Q: What does r²SCAN ΔSCF give for a Hf atom (bonded to 1 N at 2.04 Å and 5 O at 2.06 to 2.39 Å; bonded to the added N; 2.8 Å into the amorphous HfO2 from the electrode's outer plane) at N on O's site (1.6 Å into the amorphous HfO2 from the electrode's outer plane) in a stack of amorphous HfO2 between Ti3AlC(001) electrodes (remark: atoms' shifts narrowly missed their lab check; one small model of the interface; the stack's own moments are left out; without the defect, a final state screened by an electron from the metal, up to 1 eV under the poorly screened one; the frozen core made Hf's shifts 21% too large in test molecules)?
A: The Hf 4f core-level shift relative to the same atom in the defect-free structure is -0.43 eV.

Q: What does r²SCAN ΔSCF give for Ta on Hf's site next to Y on Hf's site in monoclinic HfO2 (space group P21/c) (charge 0, atom: O with 1 Ta at 1.91 Å, 1 Hf at 2.16 Å and 1 Y at 2.22 Å, 1.9 Å from the defect) (remark: such values missed their lab check)?
A: The O 1s binding energy shift with respect to the corresponding site in the pristine bulk is 0.11 eV, the ΔE$_{B}$(O 1s) relative to the perfect-crystal O site average is -0.13 eV, the initial-state component of the oxygen 1s XPS chemical shift, referenced to the same crystallographic site in the defect-free host is 0.23 eV and the screening contribution to the O 1s binding-energy shift with respect to the corresponding site in the pristine crystal is -0.12 eV.

Q: What does HSE06-D3(BJ)//r²SCAN+rVV10 give for the reaction Co* + 2 F* + 2 HCl(g) → Co vacancy + CoCl2(g) + 2 HF(g) at a top Co atom (originally bonded to 5 F) on CoF$_{2}$(110) facet (1.25 nm² supercell) (remark: r2SCAN+rVV10 missed its lab check on which materials etch)?
A: The energy change of the overall reaction per etched atom is 3.08 eV.

Q: What does DD-RSH-CAM give for Cu on Hf's site in HfSiO4 (space group I41/amd) (remark: less sure for a partly filled d or f shell; this method missed its lab check)?
A: The (+1/−2) charge transition level above the VBM is 2.09 eV, the (+1/−2) charge transition level below the CBM is 6.80 eV, the (−2/−3) charge transition level above the VBM is 7.25 eV and the (−2/−3) charge transition level below the CBM is 1.65 eV.

Q: What does HISS give for the point defect $\mathrm{Nb_{Zr}}$ in monoclinic ZrO$_{2}$ (net spin moment: 1 μB for charge 0, 2 μB for charge -1) (remark: the host also self-traps holes; such values missed their lab check)?
A: The vertical transition energy for radiative hole capture, initial charge state -1 is 3.99 eV and the E$_{opt}$ (vertical), hole photoionization to the valence band from charge 0 is 5.96 eV.

Task: estimate the r²SCAN+rVV10//rev-vdW-DF2 result for the surface reaction NH$_{3}$(ads) + O(ads) → NH$_{2}$(ads) + OH(ads) on Ir(111) bearing 9.7 preadsorbed O per nm² (supercell area of 1.03 nm²) (remark: the same calculation in rev-vdW-DF2 missed its lab check on clean surfaces' barriers; the layer rearranges into a higher form than its reference, and a lower one may exist; the search may have missed a lower arrangement of the layer).
Answer: barrier height from the separately adsorbed reactants 0.92 eV, reverse activation barrier from the separately adsorbed products 0.20 eV and TS energy shift, covered minus clean surface, gas-referenced 0.94 eV

Q: What does DFT-r2SCAN give for an O atom (bonded to 1 In, 1 Ga and 1 Zn; 2.72 Å from the defect) at interstitial H (charge -1; as H on metal; nearest metals Zn at 1.7 Å, Zn at 1.8 Å, Zn at 1.9 Å, Ga at 3.5 Å and In at 3.5 Å) in amorphous In-Ga-Zn-O (In:Ga:Zn = 2:1:3) (remark: such values missed their lab check; a learned potential made the glass; usually not the lowest form at this charge; includes a lasting rearrangement of the glass)?
A: The nuclear quadrupole coupling constant C_Q of ¹⁷O is 5.77 MHz and the EFG asymmetry parameter η is 0.12.

Q: What does optB88-vdW//rev-vdW-DF2 give for the reaction ZrI* + H* → Zr* + HI* on Si-terminated ZrSi2(021) (axes c < a < b) (remark: this method puts whole depositions too far uphill)?
A: The reaction energy with each species adsorbed separately is 2.45 eV.

Q: What does HSE06 on r²SCAN+rVV10 geometries give for wurtzite GaN with Li on 4.17% of the cation sites and Si on 8.33% of the cation sites (stress-free, one quasi-random Ga42Si4Li2N48 cell, lowest unconstrained path found for polarization reversal in 48 formula units)?
A: The calculated energy band gap (at the transition state) is 2.88 eV.

Q: What does DFT-HSE06 give for $\mathrm{Ge_{Al}}$–$\mathrm{V_{O}}$ in corundum (Al$_{2}$O$_{3}$) (net spin moment: 1 μB for charge 0, 0 μB for charge -1) (remark: such values missed their lab check)?
A: The Franck–Condon relaxation energy in charge state 0 after a vertical transition from charge state -1 is 1.26 eV, the HR factor, q = 0, starting at the q = -1 geometry is 21, the effective phonon frequency ħΩ for charge state 0 in the 0/-1 configuration coordinate diagram is 51 meV, the Franck–Condon relaxation energy in charge state -1 after a vertical transition from charge state 0 is 1.28 eV, the HR factor, q = -1, starting at the q = 0 geometry is 20 and the effective phonon frequency ħΩ for charge state -1 in the 0/-1 configuration coordinate diagram is 53 meV.

Task: estimate the DFT-r2SCAN result for an In atom (bonded to 4 O and 1 H; to 4 O without the defect; 1.94 Å from the defect) at an O vacancy holding one H (charge +1; as H on metal; the missing O was bonded to 2 In and 1 Ga; nearest metals In at 2.0 Å, Ga at 2.0 Å, In at 2.1 Å, Ga at 3.2 Å and Zn at 3.6 Å) in amorphous In-Ga-Zn-O (In:Ga:Zn = 2:1:2) (remark: such values missed their lab check, which had only other elements; a learned potential made the glass; includes a lasting rearrangement of the glass).
Answer: ¹¹⁵In quadrupolar coupling constant C_Q 273 MHz and EFG asymmetry parameter η 0.72

Q: What does r²SCAN ΔSCF on r²SCAN+rVV10 geometries give for a Cl atom (in Cl3Ti; bonded to Ti; one of 3 alike) of the adsorbed product of the step O-H* + TiCl4 → O-TiCl3* + HCl on hydroxylated wurtzite ZnO(10-10), with 3.0 terminal OH, 3.0 bridging OH and 3.0 H2O per nm² (coverage 0.75 per nm²) (remark: not checked against measurements; the product may have lower forms)?
A: The Cl 2p3/2 binding energy shift relative to Cl bonded to Ti in gas-phase TiCl$_{4}$ is -3.50 eV, the Cl 2p3/2 binding-energy shift excluding final-state relaxation, relative to Cl bound to Ti in gaseous TiCl$_{4}$ is -2.51 eV and the screening contribution to the Cl 2p3/2 binding energy shift with respect to Cl bound to Ti in gaseous TiCl$_{4}$ is -0.99 eV.

Q: What does PBE0-D3(BJ)/SMD//B3LYP-D4 give for H$_{3}$PO$_{4}$-mediated Si–O bond hydrolysis in Si(OH)$_{3}$–OSi(OSiH$_{3}$)$_{3}$ (SiO$_{2}$ cluster model) in water (microsolvated by 3 extra waters, 1 mol/L etchant, associative route) (remark: this method missed its lab check; the change with temperature is unreliable)?
A: The log₁₀(k$_{TST}$/s⁻¹) per bond (80 °C, [etchant] = 1 M) is 1.3 and the log₁₀(k$_{TST}$/s⁻¹) per bond (160 °C, [etchant] = 1 M) is 1.4.

Task: estimate the HSE06 on r²SCAN geometries result for a Zn atom (bonded to 4 O; 2.35 Å from the defect) at interstitial H (charge +1; as a hydroxyl; nearest metals Zn at 2.4 Å, Zn at 2.4 Å, Zn at 2.5 Å, In at 2.7 Å and Zn at 2.7 Å) in amorphous In-Zn oxide (In:Zn = 1:5) (remark: such values missed their lab check; a learned potential made the glass).
Answer: C_Q(⁶⁷Zn) 13.0 MHz

Task: estimate the DFT-PBEsol result for an Ir monomer at a close-packed step on Nb(110) (remark: the same calculation in r2SCAN+rVV10 missed its lab check on metal adatoms; one such structure, met by chance).
Answer: E$_{ads}$ (free-atom reference) after it has entered or rearranged the surface -9.387 eV

Task: estimate the harmonic transition-state theory on optB88-vdW//rev-vdW-DF2 result for the reaction Ru(C2H5)Cp(CO)2* → Ru(C2H5)Cp(CO)* + CO* on Ru(0001) precovered with 5.0 C2H5 per nm² (supercell area of 1.59 nm²) (remark: the same calculation in rev-vdW-DF2 missed its lab check on clean surfaces' barriers; the layer rearranges into a higher form than its reference, and a lower one may exist; the search may have missed a lower arrangement of the layer; any barrier to entering the layer is left out; may be too fast, as any rise to the separated fragments isn't counted).
Answer: common logarithm of the reaction probability per surface collision from the gas phase at 300 °C, layer blocking not included -2.3

Task: estimate the CCSD(T)//ωB97X-D3(BJ) result for the gas-phase dissociative electron attachment e⁻ + Ag(MeCp) → Ag⁻ + MeCp (remark: not checked against measurements).
Answer: thermodynamic threshold (T = 0 K) 0.23 eV

Task: estimate the RPBE on rescaled r²SCAN geometries result for decohesion at a (100) layer of nickel atoms substituting for copper in Cu (space group Fm-3m, cubic) (Γ_Ni = 3.92 nm⁻² (1 per 4 primitive 2D cells), cell charge q = 0, cleaved between atomic planes spaced by 1.79 Å) (remark: the same calculation in r2SCAN missed its lab check).
Answer: relaxed ΔW$_{sep}$ per Ni atom (bulk-to-surface E$_{seg}$, negative if embrittling) 0.35 eV and relaxed (W$_{sep}$ − W$_{sep}$,pure)/W$_{sep}$,pure 8.3 %

Q: What does r²SCAN+rVV10 give for a short-circuited W(110)/HfO$_{2}$(001)/W(110) capacitor with a polar Pca2_1 film (8 cation planes thick, bcc W strained to fit the film, abrupt single-domain model, polarization counted from cubic fluorite, with 1 O added for each outermost cation at its top interface, polarized away from the top interface, at the interface that the polarization points away from) (remark: not checked against measurements)?
A: The areal density of O(film)–W(electrode) contacts is 35.7 per nm², the minimum distance between O in the film and W in the electrode is 1.94 Å, the average contact length d$_{avg}$ from oxygen in the film to tungsten in the electrode is 2.13 Å, the areal density of Hf(film)–W(electrode) contacts is 22.9 per nm², the minimum distance between Hf in the film and W in the electrode is 3.12 Å and the average contact length d$_{avg}$ from hafnium in the film to tungsten in the electrode is 3.65 Å.

Q: What does DFT-r2SCAN give for the point defect $\mathrm{K_{Mo}}$ in Mo-Al compound Mo$_{3}$Al (space group Pm-3n, cubic) (remark: not checked against measurements)?
A: The K impurity formation energy, referenced to bulk K and bulk Mo is 7.21 eV.

Task: estimate the DFT-r2SCAN result for 1.4×10²¹ cm⁻³ C-doped InAlP$_{2}$ (P-4m2 host, In-site dopant fraction 12.5%) (ordered (non-random) alloy, ordered array of neutral dopants, undoped-host r2SCAN cell, site point group Cs, SOC off) (remark: not checked against measurements; another form is close in energy, and other methods may prefer it).
Answer: projection of the CBM state onto C 2.0 % and difference in conduction band edge energy between spin channels (minority minus majority) 0.012 eV

Q: What does r²SCAN+rVV10 on rev-vdW-DF2 geometries give for an ordered monolayer of the phosphonic acid C10H6F17O3P (R-PO(OH)2 → RPO3* + H2, R = 1H,1H,2H,2H-perfluorodecyl) on bare Co(0001) (3.81 molecules per nm², 2 per cell) (remark: not checked against measurements; uncertain by about 0.2 μB)?
A: The coating-induced spin moment change of the ferromagnetic slab is 0.8 μB per molecule.

Task: estimate the DD-PBE0 on HSE06 geometries result for Si on C's site next to Ti on Si's site in 4H-SiC (space group P63mc) (4H polytype, charge +1, spin 1/2, on the quasi-cubic site of C and the quasi-cubic site of Si, about C3v symmetry, nucleus: Ti with 4 C at 1.97 to 2.16 Å and 4 Si at 2.49 to 2.57 Å, part of the defect, 2.49 Å from the atom with the most spin) (remark: not checked against measurements).
Answer: nuclear quadrupole coupling constant C$_{Q}$ of ⁴⁷Ti 25.8 MHz

Q: What does DD-RSH-CAM give for the point defect $\mathrm{Pt_{Al}}$ in zinc-blende AlSb (remark: spin-orbit coupling matters here, and is left out; less sure for a partly filled d or f shell; a charge may not be stable)?
A: The (−2/−3) charge transition level above the VBM is 1.73 eV and the (−2/−3) charge transition level below the CBM is 0.06 eV.

Task: estimate the r²SCAN on HSE06 geometries result for the point defect $\mathrm{Pd_{Ga}}$ in zinc-blende GaAs (charge 0, spin 3/2, about Td symmetry, nucleus: Ga with 4 As at 2.45 Å, 8.01 Å from the atom with the most spin, mean of 12 alike) (remark: the ground state is unsure; the isotropic part lacks core polarization; in a test radical the isotropic part was over 25% off the all-electron value).
Answer: isotropic hyperfine parameter a(⁶⁹Ga) 5.67 MHz and axial hyperfine coupling constant b of ⁶⁹Ga (with A∥ = a + 2b) 0.70 MHz

Q: What does DFT-r2SCAN give for an O atom (bonded to 4 In; 3.51 Å from the defect) at interstitial H (charge +1; as a hydroxyl; nearest metals In at 2.5 Å, In at 2.7 Å, In at 2.9 Å, In at 3.0 Å and In at 3.1 Å) in amorphous indium-gallium oxide (3:1 In:Ga) (remark: such values missed their lab check; a learned potential made the glass)?
A: The nuclear quadrupole coupling constant C_Q of ¹⁷O is 1.90 MHz and the EFG asymmetry parameter η is 0.86.

Task: estimate the r²SCAN+rVV10 result for Ca-doped polar orthorhombic ZrO$_{2}$ (Pca2₁) with Ca on 6.25% of cation sites and charge-compensating vacancies on 3.12% of O sites (single-domain (001) epitaxial film at +2% in-plane biaxial strain, single Zr$_{30}$Ca$_{2}$O$_{62}$ SQS, 1 ∥ long axis, 3 ∥ polarization defined relative to the fluorite phase) (remark: not checked against measurements; the polar phase is strongly distorted; functionals disagree widely).
Answer: piezoelectric coefficient e$_{33}$ -1.85 C/m²

Q: What does DFT-HSE06 give for Os on Ti's site in tetragonal SrTiO3 (space group I4/mcm) (charge +2, spin 1, about C1 symmetry, nucleus: O with 1 Os at 1.93 Å, 1 Ti at 2.06 Å and 2 Sr at 2.74 to 2.77 Å, 1.93 Å from the atom with the most spin) (remark: some of the distortion may be the host's own)?
A: The ¹⁷O A-tensor eigenvalue of smallest magnitude is 8.72 MHz, the intermediate-magnitude principal value of the ¹⁷O hyperfine tensor is -10.8 MHz, the ¹⁷O principal hyperfine coupling constant (largest in magnitude) is -12.1 MHz and the core correction A$_{1c}$ to the ¹⁷O Fermi-contact hyperfine coupling is 9.93 MHz.

Task: estimate the r²SCAN+rVV10 result for a regular Si-N bond near the interface of nitrided SiO2 on the polar faces of 4H-SiC (0.3 Å into the amorphous SiO2 from interface 1, the Si face, (0001), of 4H-SiC against nitrided SiO2, total charge 0, reaction: among the atoms of Si-N + HCl, a step that breaks Si-C and Cl-H and forms Si-Cl, Si-C and N-H) (remark: one path at one site in one model; a more direct path may be much lower; more than one step, with one saddle converged; not checked against measurements).
Answer: apparent activation energy relative to the separated neutral site and gas-phase HCl 1.93 eV

Task: estimate the LAK on r²SCAN geometries result for an O atom (bonded to 2 Ga and 2 Zn; 2.64 Å from the defect) at an O vacancy (charge +2; the missing O was bonded to 2 Ga and 1 Zn; nearest metals Ga at 1.9 Å, Zn at 2.3 Å, Ga at 2.6 Å, Zn at 3.2 Å and Zn at 3.2 Å) in amorphous In-Ga-Zn-O (In:Ga:Zn = 1:2:1) (remark: such values missed their lab check; a learned potential made the glass).
Answer: nuclear quadrupole coupling constant C_Q of ¹⁷O 2.43 MHz

Task: estimate the CCSD(T) with measured sublimation enthalpies result for the reaction Pt(MeCp)(CH3)3(g) + 3/8 CH3OH(g) → Pt(s) + cyclo[C(CH2)CHCHCHCH](g) + 3/2 C2H2(g) + 3/8 CO(g) + 17/4 H2(g).
Answer: ΔH_298K for the reaction 4.24 eV

Q: What does DFT-r2SCAN give for an excess oxygen atom in a-Cu$_{50}$Zr$_{50}$ (in one cell, at the highest saddle of the easiest endless path, with nearby atoms Zr 2.11, Zr 2.13, Cu 2.17, Zr 2.28, Zr 2.38 Å away) (remark: a learned potential made the glass)?
A: The Bader charge Q$_{B}$ of oxygen is -1.39 e, the approximate partial molar volume of oxygen (per atom) is 4.5 Å³ and the greatest distance moved by a host atom (one of the zirconium atoms) is 0.49 Å.